With r²SCAN, we obtain for the Br–vacancy complex in hexagonal Ru (ruthenium) in P6₃/mmc (Br adjacent to 12 Ru) a net Bader charge of bromine of -0.27 e and a Bader atomic volume of bromine of 15.1 Å³.

With r2SCAN on r2SCAN+rVV10 geometries, we obtain for a Br atom (bonded to 3 Mo of the surface; one of 2 alike) of reacted Br2 (split into 2 × Br (on Mo)) on bare Mo(110) surface (θ = 0.89 nm⁻²) (remark: other products may be lower) a net Bader charge of the bromine atom in the ground state of -0.55 e, a final-state Bader charge of Br, including the core-hole charge of -0.07 e and an extra electrons in the adsorbate's Bader volumes with the core hole relative to the ground state (overestimate of charge transfer) of 0.54.

Calculations on a Br atom (bonded to Hf; accepting an H bond from O; one of 4 alike) of intact adsorbed HfBr4 on silanol-terminated SiO₂ (α-cristobalite, (101) face) with 4.9 single ≡Si–OH sites per nm² (θ = 0.61 nm⁻²) with r2SCAN on r2SCAN+rVV10 geometries yield a net Bader charge of the bromine atom in the ground state of -0.60 e, a final-state Bader charge of Br, including the core-hole charge of 0.09 e, an extra electrons in the adsorbate's Bader volumes with the core hole relative to the ground state (overestimate of charge transfer) of 0.11 and a range of initial-state Br 3d5/2 core-level shifts among like atoms (max − min) of 0.17 eV.